When the (011) surface of Hf3C2N [Immm] (ending in Hf over C, Hf and C) is calculated with DFT-r2SCAN, the work function Φ is 3.4 eV. When the (001) surface of Mg2PdIn [P4/mmm] (ending in Mg over Pd) is calculated with DFT-r2SCAN, the work function Φ is 3.2 eV.